Simulation summary

non-crystalline In-Ta oxide with In and Ta in a 5:1 molar ratio by DD-RSH-CAM (Thomas-Fermi range) (remark: a learned potential made the glass; not checked against measurements; this method's gaps are too wide, to judge by measurements on In-Ga-Zn oxides; larger cells give narrower gaps) → theoretical gap with band-tail states included 3.98 eV